Cs2PtF4Cl2 [I4/mmm], (100) surface, 10.4 Å film; MGGAC; electron affinity: 4.45 eV
Sr3IrN3 (0001) surface [P63/m], 10.5 Å film; r2SCAN meta-GGA; electron affinity: 2.82 eV
AgCuF3 (0 0 1) surface [Pnma], 11.0 Å film; r2SCAN meta-GGA (remark: doubtful); electron affinity: 6.03 eV
Be3ZnO4 (1 0 0) surface [I-42m], 10.0 Å film; HISS; electron affinity: 5.64 eV
CdHgZn2Te4 (0 1 0) surface [Cm], 8.8 Å film; DFT (PBEsol); electron affinity: 3.75 eV
Ga2AlAsSe3 (0 1 0) surface [Cm], 9.7 Å film; DFT (PBEsol) (remark: doubtful: the cell's symmetry or starting geometry may have kept it from a lower structure); electron affinity: 4.20 eV
CdHg2S3 [Cc], (010) surface, 12.4 Å film; HLE16; electron affinity: 5.56 eV
WMo3Se4Te4, v_Te^{0} center (site 2 of 4) in a sheet, 72-atom cell; HSEsol (remark: doubtful); electron affinity: 4.45 eV
Ag2GeTe3 (1 0 0) surface [Imm2], 8.9 Å film; DFT-LDA; electron affinity: 4.69 eV
Ag2Al2SSe3 [C2], (100) surface, 10.8 Å film; rVV10; electron affinity: 4.71 eV
orthorhombic caesium permanganate (0 0 1) surface [Pnma], 4.0 Å film; DFT (PBEsol); electron affinity: 4.98 eV
SbGaS2Te (0 1 0) surface [Cc], 9.3 Å film; HISS; electron affinity: 4.60 eV
Sr2AsI, (11-20) film, about 9 Å thick (on the ordered crystal's own axes), with P for the outermost As; BEEF-vdW; electron affinity: 2.72 eV
InSeO3F (0 0 1) surface [P-1], 6.5 Å film; r2SCAN meta-GGA; electron affinity: 3.34 eV
Cd2SnGeAs4 (1 0 0) surface [I-4], 15.1 Å film; DFT (PBEsol); electron affinity: 4.15 eV
W2Mo3S9Se [Cm], sheet, 1 layer; TASK (remark: doubtful); electron affinity: 3.91 eV
RbMgSb (1 0 0) surface [P4/nmm], 17.0 Å film; DFT-LDA; electron affinity: 2.80 eV
pucherite (bismuth orthovanadate), (0 1 0) slab, 11.9 Å film; HSE06 hybrid DFT; electron affinity: 4.35 eV
In8Te3Se3S2, sheet; r2SCAN meta-GGA (remark: doubtful); electron affinity: 4.17 eV
BeZn3SeTe3 (0 1 0) surface [Cm], 8.3 Å film; HSE06 hybrid DFT; electron affinity: 3.01 eV
TlAlPo2 (1 0 1) surface [I4/mcm], 5.4 Å film; DFT (PBEsol); electron affinity: 3.56 eV
Mg2HgSe3 (0 1 0) surface [Cc], 12.7 Å film; r2SCAN meta-GGA; electron affinity: 4.25 eV
LiInSi2O6 [C2/c], (001) surface, 5.1 Å film; r²SCAN+D4; electron affinity: 4.40 eV
lithium hexafluoroplatinate(IV) [P42/mnm], (1 0 0) slab, 7.0 Å film; r2SCAN meta-GGA; electron affinity: 8.13 eV
LaAuO [P4/nmm], (101) surface, 10.6 Å film; HSE12s; electron affinity: 3.26 eV
Ni4ZnO5, (001) film, about 7 Å thick ({110} on the underlying cubic axes), with Mn for the outermost Ni; r2SCAN meta-GGA; electron affinity: 3.68 eV
cobalt(II) chromate (1 1 0) surface [Cmcm], 4.5 Å film; r²SCAN+rVV10; electron affinity: 5.97 eV
NaGdSe2 (11-20) surface [R-3m], 4.1 Å film; HSE06 hybrid DFT; electron affinity: 2.51 eV
Pb3SeTe2 [P4/nmm], (110) surface, 9.6 Å film; r2SCAN meta-GGA; electron affinity: 3.65 eV
CaB2C2 (1 0 0) surface [I4/mcm], 10.7 Å film; GAM; electron affinity: 3.59 eV
α-cristobalite silicon dioxide (0 0 1) surface [P41212], 7.0 Å film; HSE06 hybrid DFT; electron affinity: 3.90 eV; vs expt.: SiO2 (phase not stated): electron affinity 0.9 eV
Sb4STe5, neutral Te vacancy (site 5 of 5) in a sheet, 20-atom cell; TASK (remark: doubtful); electron affinity: 4.13 eV